Simulation summary

- Ni6CuIn2Au3 in Pmm2: r2SCAN meta-GGA density of states within about 0.4 eV of the Fermi level 0.748 states/eV per atom
- NbWCrN3 in P3m1, antimony substituting for niobium (site 1 of 2), with 25% antimony: DFT-LDA density of states within about 0.4 eV of the Fermi level 0.507 states/eV per atom, spin polarisation near the Fermi level 9.79 %, net spin moment of the cell 3.438 μB, largest spin moment on one atom 1.802 μB
- SnSi5Ge2C4 in Pm: GGA-PBE density of states within about 0.4 eV of the Fermi level 0.203 states/eV per atom, energy of mixing from SnSi5Ge6 and SnSi5C6 in the Pm structure 367.4 meV/atom
- CuS2 in Pa-3, selenium substituting for sulfur, sublattice concentration 1/16: GGA-PBE density of states within about 0.4 eV of the Fermi level 0.497 states/eV per atom
- TiZr3SSe7 in P3m1, neutral Se vacancy (site 3 of 7), 36-atom cell: PBE+D3(BJ) density of states within about 0.4 eV of the Fermi level 0.316 states/eV per atom
- WTaS4 in P-3m1, neutral tantalum monovacancy, 48-atom simulation cell: optB88-vdW density of states within about 0.4 eV of the Fermi level 0.294 states/eV per atom
- CoNiAl2 in P4/mmm: GGA-PBE density of states within about 0.4 eV of the Fermi level 0.525 states/eV per atom, spin polarisation near the Fermi level 1.56 %, largest spin moment on one atom 0.514 μB
- L12 LaPd3 in Pm-3m, neutral La vacancy, 32-atom cell: GGA-PBEsol (remark: doubtful) density of states within about 0.4 eV of the Fermi level 0.479 states/eV per atom
- IrPtCu2Al8 in P422: GGA-PBE density of states within about 0.4 eV of the Fermi level 0.375 states/eV per atom, highest zone-centre vibration of the computed cell 325.2 cm⁻¹, energy of mixing from PtCuAl4 and IrCuAl4 in the I422 structure -1.645 meV/atom
- WMoAl10 in P312: GGA-PBEsol density of states within about 0.4 eV of the Fermi level 0.192 states/eV per atom
- Zr2Au in I4/mmm, silver substituting for gold, sublattice concentration 1/9: GGA-PBE (remark: doubtful: the average over energy may be far from the value at the Fermi level itself, and can even change the other way) density of states within about 0.4 eV of the Fermi level 0.684 states/eV per atom
- V2CO2, freestanding sheet: DFT-LDA density of states within about 0.4 eV of the Fermi level 0.705 states/eV per atom, spin polarisation near the Fermi level 22.41 %, largest spin moment on one atom 0.401 μB
- ordered W0.75Mo0.25B2 in P3m1, neutral tungsten monovacancy (site 2 of 3), 48-atom simulation cell: GGA-PBE density of states within about 0.4 eV of the Fermi level 0.279 states/eV per atom
- SnSi4C2Ge3 in Cm, antimony substituting for germanium (site 3 of 3), sublattice concentration 1/9: DFT-LDA density of states within about 0.4 eV of the Fermi level 0.098 states/eV per atom
- CoNi3Si8 in Cmmm, arsenic substituting for silicon (next to 2 Co, 2 Ni and 6 Si), with 6.25% arsenic: AM05 density of states within about 0.4 eV of the Fermi level 0.249 states/eV per atom
- ordered Pt2Ge1.5Si1.5 in P-6m2, neutral platinum self-interstitial, 30-atom simulation cell: GGA-PBE density of states within about 0.4 eV of the Fermi level 0.339 states/eV per atom